CoAl in Pm-3m, interstitial S (S_i) diffusion, under 1 bar each of H2S and H2, as if the solution stayed dilute and no compound formed by r2SCAN+rVV10 + harmonic transition-state theory on rescaled r2SCAN geometries and vibrations (remark: not checked against measurements; run without spin, though r2SCAN would give the crystal moments; the small cell strains the interstitial, raising its energy; the small cell strains the saddle, raising its energy) -> log10 permeability in atoms/(m·s) at 100 °C -70.0, log10 permeability in atoms/(m·s) at 400 °C -30.0, log10 permeability in atoms/(m·s) at 800 °C -11.3
ligand-exchange pathway from AlH(CH3)2 + SiH2I2 to AlH(CH3)I + SiH2ICH3 in the gas phase by ωB97X-D3(BJ) -> Δ‡S at 298 K and 1 bar (singlet PES, referenced to separated reactants) -191.9 J/(mol K), ΔZPE‡ (singlet, relative to separated reactants) 9.1 kJ mol⁻¹
amorphous Si3N4 film surface with NH2 and NH site densities of 4.3 and 4.3 nm⁻², respectively, reaction N-H* + SiMe(NMe2)3 → N-SiMe(NMe2)2* + HNMe2 (SiMe(NMe2)3 = tris(dimethylamino)(methyl)silane), 1.16 nm² cell, gas at 10 Pa by transition-state theory on r2SCAN+rVV10 (remark: not checked against measurements; its edge-sharing tetrahedra may be unusually reactive; one patch of a glass that a learned potential made; the slab has a lower form) -> Arrhenius activation energy for product desorption into the gas phase at 250 °C 0.37 eV, log10 of the product desorption prefactor in s⁻¹ (250 °C) 16.2, log10(k_des/s⁻¹) of the gaseous product at 250 °C 12.6
otherwise H-covered Si(110), reaction Si3H8(g) → SiH(SiH3)2* + H* (dissociative adsorption) at two bonded surface atoms (bare Si and bare Si), 1.25 nm² cell by HSE06-D3(BJ)//r2SCAN+rVV10 with a CCSD(T) cluster correction (remark: not checked against measurements) -> adsorption energy prior to reaction, negative for binding -0.65 eV, energy change on going from the separated reactants to the product -2.66 eV
amorphous HfO2 with 6.7 OH per nm², reaction O-H* + Hf(NO3)4 → O-Hf(NO3)3* + HNO3, 1.19 nm² cell by optB88-vdW//r2SCAN+rVV10 (remark: not checked against measurements; one patch of a glass that a learned potential made) -> adsorbed-product state energy with respect to the isolated reactants -1.71 eV, reaction energy to the fully separated products, referenced to the separated reactants -1.32 eV, E_des of the gaseous product 0.39 eV
gas-phase reaction Mo(OtBu)6 → Mo(OH)(OtBu)5 + Me2C=CH2 by ωB97M-V//PBE0-D3(BJ) (remark: not checked against measurements) -> enthalpy of activation, ΔH‡, at T = 298 K for one step 183.9 kJ mol⁻¹, single-step Gibbs free energy barrier at 298 K and 1 bar 182 kJ mol⁻¹, single-step Gibbs free energy barrier at 500 K and 1 bar 182 kJ mol⁻¹, single-step Gibbs free energy barrier at 700 K and 1 bar 183 kJ mol⁻¹
slab of Ge(111) whose top-layer atoms are each capped with one H, etch step (*Ge)SiHF2 + H2O(g) → *GeH + SiHF2(OH)(g) (H2O breaking the last Si-Ge back bond), 1.25 nm² cell by r2SCAN+rVV10 (remark: so low a frequency is only rough) -> lower bound on the imaginary frequency of the transition state 159 cm^-1
breaking of the Sn-O bond in a cluster model of SnO2, Sn(OH)3-OSn(OH)3, on reaction with H2SO4 in the aqueous phase, 3 further explicit waters, etchant at 1 mol/L, its parts already together, a path on which the metal first binds the new group by ωB97M-V/C-PCM//B3LYP-D4 (remark: this method missed its lab check; the metal has fewer neighbors than in many solids, so may react far more easily than its film; the metal may hold too few waters; ωB97M-V's barriers on metals are below measured ones; forms with a further bridge, which can be much lower, were left out) -> activation free energy at 25 °C (largest rise from the reactants or any earlier minimum) 65.2 kJ mol⁻¹, log₁₀(k_TST/s⁻¹) per bond (25 °C, [preassociated etchant] = 1 M) 1.4